DFT results

With r2SCAN with HSE06 band edges + a polaron self-interaction correction, we obtain for substitutional potassium on the zinc site in zincblende ZnS (dopant-favourable growth limit, (Δμ_K, Δμ_Zn) = (-2.12, -1.79) eV with respect to the elements) (remark: not converged with the cell's size; not checked against measurements) a formation energy in the 0 charge state with the Fermi level at the valence band maximum of 2.78 eV.